Simulation summary

formula	symmetry	case	method	result
w-AlN	-	Al-site Ga complexed with interstitial N, charge +1, spin 1, about Cs symmetry, nucleus: N with 1 N at 1.27 Å, 1 Al at 1.90 Å and 1 Ga at 1.96 Å, part of the defect and with the most spin	DD-PBE0 on HSE06 geometries	a_iso(¹⁴N) 10.6 MHz; ¹⁴N anisotropic hyperfine constant b (A∥ = a + 2b) 13.1 MHz; quadrupolar coupling constant C_Q for nitrogen-14 -1.18 MHz; Voronoi spin population of the atom 0.850 electrons
cubic BN	#216	B-site Mn, charge +1, spin 1/2, about D2d symmetry, nucleus: N with 3 B at 1.55 to 1.57 Å and 1 Mn at 1.75 Å, 1.75 Å from the atom with the most spin, mean of 4 alike	HSE06	a_iso(¹⁴N) -4.67 MHz; ¹⁴N anisotropic hyperfine constant b (A∥ = a + 2b) -1.73 MHz; Voronoi spin population of the atom -0.020 electrons; net s-electron spin within the atom's projector augmented-wave sphere -0.002 electrons; atomic p spin population ρ_p (PAW sphere) -0.022 electrons
α-GaN	-	Ga-site Mn complexed with N-site O, charge 0, spin 5/2, about Cs symmetry, nucleus: N with 3 Ga at 1.90 to 1.92 Å and 1 Mn at 2.05 Å, 2.05 Å from the atom with the most spin, mean of 3 alike	PBEsol on HSE06 geometries	a_iso(¹⁴N) 0.86 MHz; ¹⁴N anisotropic hyperfine constant b (A∥ = a + 2b) 0.40 MHz; quadrupolar coupling constant C_Q for nitrogen-14 -1.24 MHz; Voronoi spin population of the atom 0.093 electrons